Computed values

Formula	Symmetry	System	Theory	Result
EuAuP	P63/mmc	-	r2SCAN	local magnetic moment on Eu 6.84 Bohr magnetons; local magnetic moment on P -0.05 Bohr magnetons
Rh2ZnSn4	R-3m	119Sn Mössbauer spectroscopy	r2SCAN	site-averaged isomer shift δ_IS (CaSnO3 or SnO2 reference) 1.88 mm/s
Ba3Pd7Ge4	C2/m	-	r2SCAN	Ba 5d projected DOS at the Fermi level (states/eV per Ba atom) 0.44; Pd 4d projected DOS at the Fermi level (states/eV per Pd atom) 0.26; Ge 4s projected DOS at the Fermi level (states/eV per Ge atom) 0.038; Ge 4p projected DOS at the Fermi level (states/eV per Ge atom) 0.76
Cu3PS4	P-43m	-	r2SCAN	ΔE_f -0.33 eV/atom